Calculated properties

With r2SCAN-D4//PBE0-D3(BJ), we obtain for the gas-phase reaction tmeda → CH3N(CH3)CHCH2 + HN(CH3)2 (tmeda: tetramethylethylenediamine) (remark: the same calculation in ωB97M-V missed its lab check on main-group barriers) an enthalpy barrier at 298 K for one step of 249.7 kJ/mol.
Calculations on the reaction Ru(cymene)(chd)* → Ru(cyclo[C(CH(CH2)(CH3))CHCHC(CH3)CHCH])(chd)* + H* on Ru(10-15) (chd: 1,3-cyclohexadiene, cymene: p-cymene) with RPBE//rev-vdW-DF2 (remark: this method puts whole depositions too far uphill) yield a surface reaction energy ΔE, each adsorbate in its own cell of 0.28 eV.
Calculations on interstitial He in rock-salt TiN (Fm-3m) (in the lowest form on its migration path) with DFT-PBEsol (remark: not checked against measurements) yield a diagonal component of the isotropic elastic dipole tensor, P_11 = P_22 = P_33 (positive for lattice expansion) of 10.6 eV.
Calculations on the Si primary knock-on atom (PKA) in SiO₂ (low-quartz structure, supercell of 180 atoms at 0 K, struck atom bound to 4 O and launched with 29.7 eV along [-0.76 1 -0.24 0.7], 9° from the vector to a bonded atom, O at forward distance 1.6 Å and lateral offset 0.2 Å, one simulation) with r2SCAN molecular dynamics yield a primary knock-on atom (PKA) kinetic energy E_k at a simulation time of 3.94 fs of 15.61 eV, a primary knock-on atom (PKA) kinetic energy E_k at a simulation time of 5.61 fs of 5.89 eV, a primary knock-on atom (PKA) kinetic energy E_k at a simulation time of 7.4 fs of 2.06 eV, a primary knock-on atom (PKA) kinetic energy E_k at a simulation time of 11.41 fs of 0.93 eV, a primary knock-on atom (PKA) kinetic energy E_k at a simulation time of 16.92 fs of 0.76 eV and a primary knock-on atom (PKA) kinetic energy E_k at a simulation time of 24.98 fs of 0.19 eV.
With B2GP-PLYP-D3(BJ)//ωB97X-D3(BJ), we obtain for the electron-induced loss of a singly charged fluorine cation from gas-phase NbFCl₂ leaving neutral NbCl₂ and 2 free electrons (remark: not checked against measurements) a thermodynamic threshold energy at 0 K of 23.18 eV.
With CCSD(T)//ωB97X-D3(BJ), we obtain for the gas-phase dissociative ionization e⁻ + AlMeEt → AlEt + CH3⁺ + 2 e⁻ (remark: not checked against measurements) a thermodynamic threshold energy at 0 K of 11.67 eV.
With DFT-r2SCAN, we obtain for an O atom (bonded to 1 Ga and 3 Zn at 1.91 to 2.08 Å) in amorphous Ga-Zn mixed oxide with a molar Ga-to-Zn ratio of 1:5 (undefected host, quenched structure no. 1) (remark: such values missed their lab check; a learned potential made the glass) a NQCC C_Q for ¹⁷O of 2.07 MHz and an asymmetry parameter η of the electric field gradient tensor of 0.78.
With r2SCAN+rVV10//rev-vdW-DF2, we obtain for adsorbed MoOCl₄ on Mo(110) with preadsorbed Cl at 8.0 atoms/nm² (surface cell area 1.12 nm²) (remark: the same calculation in rev-vdW-DF2 missed its lab check on clean surfaces; the layer rearranges into a higher form than its reference, and a lower one may exist; an adsorbed state may be short-lived) an adsorption energy (negative values indicate binding) of -2.03 eV.